DFT results

r2SCAN+rVV10 predicts that TiNb2C2 [R-3m] has a density of 6.87 g/cm³, an energy above competing phases of -15 meV/atom, a cohesive energy of 7.57 eV/atom and a states at Fermi level of 0.23 per eV per atom.
r2SCAN+rVV10 gives TaBSe [R-3m] a density of 9.95 g/cm³, an energy above competing phases of -34 meV/atom, a cohesive energy of 6.62 eV/atom and a states at Fermi level of 0.16 per eV per atom.
r²SCAN predicts that BaB2Se6 [C2/m] has a density of 4.41 g/cm³, an energy above competing phases of 108 meV/atom and a cohesive energy of 3.88 eV/atom.
r²SCAN predicts that Ag3TeS [P-1] has a density of 6.99 g/cm³, an energy above competing phases of 59 meV/atom, a cohesive energy of 2.81 eV/atom and a states at Fermi level of 0.25 per eV per atom.
r2SCAN+rVV10 predicts that lanthanum rhenium palladium antimonide (La16RePd15Sb32) [I-42m] has a density of 8.01 g/cm³, an energy above competing phases of 26 meV/atom, a cohesive energy of 4.58 eV/atom and a states at Fermi level of 0.57 per eV per atom.
r2SCAN+rVV10 gives cesium mercury bromide (CsHg2Br5) [P21/m] a density of 5.75 g/cm³, an energy above competing phases of -2 meV/atom and a cohesive energy of 2.16 eV/atom.
r²SCAN predicts that radium scandium oxide (Ra3Sc2O6) [I4/mmm] has a density of 7.33 g/cm³, an energy above competing phases of -8 meV/atom and a cohesive energy of 5.87 eV/atom.
r²SCAN predicts that InMo6Se4S4 [P1] has a density of 6.24 g/cm³, an energy above competing phases of 15 meV/atom, a cohesive energy of 4.57 eV/atom and a states at Fermi level of 0.50 per eV per atom.